We ran rev-vdW-DF2 on adsorbed cyclo-C(CHCH₃)CHCHCHCHCH on the (0001) surface of ruthenium and found that its shortest bond from adsorbate C to surface Ru is 2.16 Å and its longest C-C bond length within the adsorbate is 1.51 Å.